Simulation summary

formula & theory & remark & K/G & longitudinal elastic wave velocity (v$_{l}$) [km s⁻¹] & transverse speed of sound [km s⁻¹] & average elastic wave velocity v$_{m}$ [km s⁻¹] & Debye characteristic temperature [K] & minimum phonon thermal conductivity [W/(m·K)] \\
\hline
CuPt-ordered InSb$_{0.5}$As$_{0.5}$ & r2SCAN+rVV10 & metallic, and in good metals electrons carry most of the heat & 2.11 & 3.86 & 2.08 & 2.32 & 219 & 0.45 \\